Ge(110):Cl, reaction GeH4(g) + Cl* → GeH3* + HCl(g) (exchange with a surface group; the two bonds swap partners) at a surface Ge atom, 1.36 nm² cell by ωB97M-V//r²SCAN+rVV10 with a CCSD(T) cluster correction (remark: not checked against measurements; includes the strain of a crowded layer) -> ΔE‡ (from the adsorbed state) 2.71 eV, apparent activation energy (TS relative to the separated reactants) 2.50 eV
bare Pt(111), one impact of a neutral 14.3 eV Xe atom, incident at 45° from the normal, on a line that passes 1.17 Å from Pt at the top and 1.94 Å from Pt at the top, slab at 0 K by r²SCAN molecular dynamics (remark: not checked against measurements; one trajectory, not a mean) -> reflected Xe kinetic energy 7.40 eV, fraction of incident energy retained by the reflected Xe 51.7 %, exit angle of the scattered Xe from the surface normal 59 degrees, change in flight direction of the Xe projectile on reflection 78 degrees
Gd-doped tetragonal (P42/nmc) ZrO2 with Gd on 6.25% of cation sites and compensating vacancies on 1.56% of O sites, clamped to the polar phase's (111) plane at -3% biaxial strain, in its own lowest orientation, one quasi-random Zr30Gd2O63 cell by r²SCAN+rVV10 (remark: the tetragonal cell is distorted, and is tetragonal only on average) -> ⟨Z*⟩ of Gd 4.05 e, ⟨Z*⟩ of Zr 5.29 e, ⟨Z*⟩ of O -2.65 e
ruthenium monoaluminide (RuAl) [Pm-3m], zinc diffusing by the vacancy mechanism, on Ru's site, paired with a vacancy of Ru by optB86b-vdW on r²SCAN geometries (remark: not checked against measurements; an upper bound; activation energies built on it missed their lab check) -> barrier to long-range 3D migration 2.34 eV, maximum saddle-point energy of the dopant-moving jumps, with the lowest dopant–vacancy pair as zero 1.83 eV
Ga-Zn-O in the amorphous phase (Ga:Zn at. ratio 1:2), Zn atom (with a share of the trapped electrons; neighbours O at 1.97, 2.02 and 2.18 Å; nearest metal Zn at 2.45 Å; 1.6 Å from the defect) at an O vacancy holding one H (charge -1; as H on metal; the missing O was bonded to 1 Ga and 3 Zn; nearest metals Zn at 1.5 Å, Zn at 1.6 Å, Zn at 1.8 Å, Zn at 2.0 Å and Zn at 3.3 Å) by DFT-r2SCAN (remark: not checked against measurements; a learned potential made the glass; metals trap two of the electrons, and in HSE06 such forms are almost never as stable as charge +1; without the cell's charged background, about 0.2 eV higher per unit of positive charge; with the core hole its sign may differ) -> initial-state ΔBE(Zn 1s) vs. the Zn mean in the defect-free film 0.90 eV, initial-state contribution to the Zn 1s binding energy shift, referenced to the same atom with no defect present 1.06 eV
isolated neutral Mg–Ar atom pair, lowest electronic state found, relative to the separate atoms by scalar-relativistic Hartree-Fock (remark: not checked against measurements) -> interaction energy ΔE_int at 0.125 Å 10910.6 eV, interaction energy ΔE_int at 0.15 Å 7997.6 eV, interaction energy ΔE_int at 0.2 Å 4649.7 eV, interaction energy ΔE_int at 0.25 Å 2924.7 eV, interaction energy ΔE_int at 0.3 Å 1971.7 eV, interaction energy ΔE_int at 0.35 Å 1413.2 eV
Rh(211): cyclo[CCHCHCHCHCH]* → cyclo[CCCHCHCHCH]* + H* by harmonic transition-state theory on r²SCAN+rVV10//rev-vdW-DF2 (remark: the same calculation in rev-vdW-DF2 missed its lab check on barriers; the slab's lower magnetic state isn't used) -> base-10 logarithm of the forward reaction rate constant in s⁻¹ at 200 °C 5.8, base-10 logarithm of the forward reaction rate constant in s⁻¹ at 300 °C 7.1, base-10 logarithm of the forward reaction rate constant in s⁻¹ at 400 °C 8.0, log₁₀(k_−1/s⁻¹), reverse step, per site with θ = 1 for each reacting adsorbate, T = 300 °C 7.9
In2O3 (Ia-3) with Ta on 6.25% of the In sites (1.9×10²¹ cm⁻³), periodic array of neutral dopants, site beside 6 O, at the undoped r2SCAN lattice, site symmetry 2, no spin-orbit coupling by HSE06 on r²SCAN geometries (remark: not checked against measurements; another form is close in energy, and other methods may prefer it) -> Ev(doped) − Ev(undoped) for the lowest sublevel of the split edge -0.229 eV, spectral weight of the lowest VBM-derived level 51 %, valence band edge shift due to doping (second split component from the bottom) -0.100 eV, spectral weight w of the second-lowest-lying state split from the VB edge 28 %